According to r2SCAN-D4/SMD//B3LYP-D4 with 12 explicit outer waters, the reaction [Sb(C3H2O4)(OH)(H2O)2](aq) ⇌ [Sb(C3H2O4)(OH)2(H2O)]⁻(aq) + H⁺(aq) (ligand, in any protonation state: malonate) (remark: the same calculation in ωB97M-V/SMD missed its lab check; the method's mean absolute error on like measurements is 2.6 log units) has a pKa value at 25 °C of 5.9. At the r2SCAN-D4/SMD//B3LYP-D4 with 12 explicit outer waters level, OsO4(aq) + H2O = OsO4(OH)⁻ + H⁺ (remark: the same calculation in ωB97M-V/SMD missed its lab check; the method's mean absolute error on like measurements is 2.6 log units; a relaxation didn't converge) shows a pKa value at 25 °C of 9.6. According to r2SCAN-D4/SMD//B3LYP-D4 with 12 explicit outer waters, the aqueous equilibrium [NbO(OH)4(H2O)]⁻ ⇌ [NbO2(OH)3]²⁻ + H2O + H⁺ (remark: the same calculation in ωB97M-V/SMD missed its lab check; the method's mean absolute error on like measurements is 2.6 log units) has a pKa value at 25 °C of 9.0. According to r2SCAN-D4/SMD//B3LYP-D4 with 12 explicit outer waters, the acid dissociation [Pd(NH3)2(H2O)2]²⁺ ⇌ [Pd(NH3)2(OH)(H2O)]⁺ + H⁺ in water (remark: the same calculation in ωB97M-V/SMD missed its lab check; the method's mean absolute error on like measurements is 2.6 log units) has a pKa value at 25 °C of 1.4. At the ωB97M-V/C-PCM//B3LYP-D4 with no outer waters and a literature proton hydration energy level, the conversion of [Hf(C3H2O4)(OH)2(H2O)3] to [Hf(C3H2O4)(OH)3(H2O)]⁻ in water by H⁺ dissociation coupled with H2O elimination (ligand, in any protonation state: malonate) (remark: the same calculation in ωB97M-V/SMD missed its lab check) shows a pKa value at 25 °C of -0.4. At the r2SCAN-D4/SMD//B3LYP-D4 with no outer waters and a literature proton hydration energy level, the reaction [Co(H2O2)(O2)(H2O)4]⁺(aq) ⇌ [Co(HO2)(O2)(H2O)4](aq) + H⁺(aq) (ligand, in any protonation state: peroxide) (remark: the same calculation in ωB97M-V/SMD missed its lab check; the method's mean absolute error on like measurements is 4.0 log units; a ligand is largely a radical, so the oxidation state is only formal) shows a pKa value at 25 °C of 3.7. At the ωB97M-V/C-PCM//B3LYP-D4 with no outer waters and a literature proton hydration energy level, the reaction [WO(OH)3(H2O)2](aq) ⇌ [WO(OH)4(H2O)]⁻(aq) + H⁺(aq) (remark: the same calculation in ωB97M-V/SMD missed its lab check) shows a pKa value at 25 °C of 1.6. According to PBE0-D3(BJ)/SMD//B3LYP-D4 with 12 explicit outer waters, the reaction [SeO2(OH)2](aq) ⇌ [SeO3(OH)]⁻(aq) + H⁺(aq) (remark: the same calculation in ωB97M-V/SMD missed its lab check; the method's mean absolute error on like measurements is 2.2 log units; a structure keeps a stray imaginary mode; a species often fell apart among outer waters) has a pKa value at 25 °C of -3.1. At the ωB97M-V/C-PCM//B3LYP-D4 with no outer waters and a literature proton hydration energy level, the reaction [RuO2F(OH)(H2O)](aq) ⇌ [RuO2F(OH)2]⁻(aq) + H⁺(aq) (remark: the same calculation in ωB97M-V/SMD missed its lab check; a closed shell was kept, though an open one is lower) shows a pKa value at 25 °C of -1.8. At the LC-ωPBE-D3(BJ)/SMD//B3LYP-D4 with no outer waters and a literature proton hydration energy level, the acid dissociation [CoCl(H2O)5]²⁺ ⇌ [CoCl(OH)(H2O)4]⁺ + H⁺ in water (remark: the same calculation in ωB97M-V/SMD missed its lab check; the method's mean absolute error on like measurements is 4.1 log units; a closed shell was kept, though an open one is lower; a species may have a lower form) shows a pKa value at 25 °C of -1.1. At the ωB97M-V/C-PCM//B3LYP-D4 with no outer waters and a literature proton hydration energy level, the reaction [Co(OH)(H2O)5]⁺(aq) ⇌ [Co(OH)2(H2O)4](aq) + H⁺(aq) (remark: the same calculation in ωB97M-V/SMD missed its lab check) shows a pKa value at 25 °C of 11.9. At the DLPNO-CCSD(T)/CBS//B3LYP-D4 plus ωB97M-V/SMD solvation with no outer waters and a literature proton hydration energy level, [Si(OH)3(H2O)2]⁺ = [Si(OH)4] + H2O + H⁺ (aqueous) (remark: the same calculation in ωB97M-V/SMD missed its lab check; the method's mean absolute error on like measurements is 4.4 log units) shows a pKa value at 25 °C of -15.7.